First-principles data

At the PBE+U level, Pb$_2$SbVO$_6$ in Amm2 shows a total magnetic moment per atom of 0.18 μB/atom. According to DFT-PBEsol, Y$_2$RhZn in P4/mmm has a volume of 20.5 Å³/atom. At the DFT-PBEsol level, LiNbO$_3$ in C2/m (under uniaxial strain of +1.6% in the [100] direction, other dimensions fixed) shows an E$_{strain}$ of 1.497 meV per atom and a tension-positive uniaxial stress of 3.015 GPa. At the HSE06@PBE level, an ultrathin sheet of BN shows an EA of 0.99 eV. According to DFT (r2SCAN), Rb$_2$Fe$_2$O$_3$ in Pnma has a total magnetic moment per atom of 0.00 μB/atom. At the HSEsol level, an ultrathin sheet of Sn$_3$V$_2$O$_8$ shows an ionization potential (IP) of 6.35 eV. According to DFT (LDA), ordered In$_2$S$_{2.5}$Se$_{0.5}$ in C2 has an arithmetic mean of the Voigt and Reuss shear moduli of 24.42 GPa, a VRH-averaged elastic modulus E of 66.70 GPa, a ν$_H$ of 0.365, a polycrystalline longitudinal elastic wave velocity v$_l$ of 4.669 km s⁻¹ and a transverse acoustic velocity v$_T$ in polycrystalline form of 2.150 km s⁻¹. According to DFT-PBEsol, AuAsF$_4$ in Cmmm (at 8 GPa) has a volume of 13.9 Å³/atom. According to MS2, Be$_{12}$Hf in I4/mmm (remark: doubtful: it includes the strain energy of another functional's geometry) has a heat of formation of -0.13 eV/atom. According to GFN1-xTB (tight binding), SnSiGe2 in P3m1 (P3m1 order with 25% unlike pairs) has a total-energy difference E − E(ordered P31m) of 29.26 meV per atom. According to HSE06@PBE, ZrSiO4 in P21212 (on the lattice of GeSiO4) has a calculated min. direct gap of 5.399 eV. According to PET-OMAD-S (machine-learned potential), CaCuP in P6$_3$/mmc has a volume of 17.8 Å³/atom. According to MACE-MPA-0 (machine-learned potential), Ga3PAs2 in P3m1 (-3% uniaxial strain along [1-100], other dimensions held) has an E$_{strain}$ of 8.179 meV per atom and a tension-positive uniaxial stress of -3.890 GPa. According to DFT-PBE, a sheet of Ge2MoCrTe6 (-1% biaxial strain in its plane) has an average nearest-neighbor distance ⟨d$_{NN}$⟩ of 2.621 Å, a thickness between the outermost atoms of 3.539 Å, a shortest center-to-vertex distance in the Ge coordination polyhedron of 2.417 Å and a longest Ge bond length in the first coordination shell of 2.625 Å. At the HSE06@PBE level, ordered MoSe$_{0.25}$Te$_{1.75}$ in P3m1 (uniaxial [1-100] strain of -0.5%) shows a calculated band gap of 0.89 eV. According to HSE06@PBE, Sr$_2$HfZrO$_6$ in P4/mcc has a calculated min. direct gap of 5.700 eV.